Simulation summary

tetragonal Ti4ZnSi7 in I-4m2 by DFT (r2SCAN) => electrons per atom (filled shells, Ti 3d) 3.2, band centre from the Fermi level (filled shells, Ti 3d) -2.07 eV, electrons per atom (filled shells, Zn 3d) 9.9, band centre from the Fermi level (filled shells, Zn 3d) -7.45 eV, electrons per atom (filled shells, Si 3p) 2.9, band centre from the Fermi level (filled shells, Si 3p) -3.98 eV
hexagonal UPtIn in P-62m by DFT (r2SCAN) => mean Bader basin volume (U) 21.8 Å³, mean Bader basin volume (Pt) 25.3 Å³, mean Bader basin volume (In) 19.7 Å³
Ruddlesden-Popper Sr2IrO4 by DFT (r2SCAN) => states at the Fermi level 0.34 per eV per atom
tetragonal Sr2Zn3Ga5 in P-4m2 by DFT (r2SCAN) => states at the Fermi level per eV per atom of its element (Sr 4d) 0.42, states at the Fermi level per eV per atom of its element (Zn 3d) 0.011, states at the Fermi level per eV per atom of its element (Ga 4s) 0.062, states at the Fermi level per eV per atom of its element (Ga 4p) 0.34
tetragonal Ca2Ni4Ga3Sn in P-4m2 by DFT (r2SCAN) => electrons per atom (filled shells, Ni 3d) 9.0, band centre from the Fermi level (filled shells, Ni 3d) -1.81 eV, electrons per atom (filled shells, Ga 4s) 1.4, band centre from the Fermi level (filled shells, Ga 4s) -6.60 eV, electrons per atom (filled shells, Ga 4p) 2.6, band centre from the Fermi level (filled shells, Ga 4p) -2.77 eV
orthorhombic CaLaPt in Amm2 by DFT (r2SCAN) => energy of formation -0.81 eV per atom
tetragonal AuHfN in I4/mmm by DFT (r2SCAN) => energy of formation -1.23 eV per atom
La2Ga4Al3 in Cmce by DFT (r2SCAN) => nearest neighbours (Ga–Al) 2.58 Å, nearest neighbours (La–Ga) 3.19 Å
tetragonal AgAuAl2Te4 in I-42m by r2SCAN+rVV10 => electrons per atom (filled shells, Ag 4d) 9.9, band centre from the valence band top (filled shells, Ag 4d) -4.18 eV, electrons per atom (filled shells, Au 5d) 9.8, band centre from the valence band top (filled shells, Au 5d) -3.81 eV, electrons per atom (filled shells, Al 3p) 1.8, electrons per atom (filled shells, Te 5s) 1.7
monoclinic AgCrTiS4 in P2 by DFT (r2SCAN) => electrons per atom (filled shells, S 3p) 4.7, band centre from the valence band top (filled shells, S 3p) -3.32 eV
YGa2 in P6/mmm by DFT (r2SCAN) => states at the Fermi level 0.36 per eV per atom
Ra3V2S8 in R-3m by r2SCAN+rVV10 => mean Bader basin volume (Ra) 30.2 Å³, mean Bader basin volume (V) 9.5 Å³, mean Bader basin volume (S) 30.3 Å³
tetragonal Ba3Ta2O7 in I4/mmm by DFT (r2SCAN) => plasma frequency 3.39 eV, rms Fermi velocity 5.45 ×10⁵ m/s, resistivity times mean free path 24.1 ×10⁻¹⁶ Ω m², lowest plasma frequency 1.30 eV, highest plasma frequency 4.05 eV, resistivity times mean free path along best axis 17.0 ×10⁻¹⁶ Ω m²
monoclinic C6H10Cl4N2Pt in P2_1/c by r2SCAN+rVV10 => energy above hull 264 meV/atom, cohesive energy 4.17 eV/atom, density 2.50 g/cm³, formation energy with spin-orbit coupling -0.229 eV/atom
cubic VFe4Pt in F-43m by DFT (r2SCAN) => mean Bader basin volume (V) 10.7 Å³, mean Bader basin volume (Fe) 11.5 Å³, mean Bader basin volume (Pt) 20.2 Å³
orthorhombic La2YSbO7 in Imma by DFT (r2SCAN) => volume 14.6 Å³ per atom